Computed values

## HgTlAsS3 [Cmce], 300 K
r2SCAN+rVV10 results
cubic forces at classical thermal displacements percent of harmonic: 20
four phonon percent of heat carrying phonons scattering: 28
tunnelling percent of conductivity: 26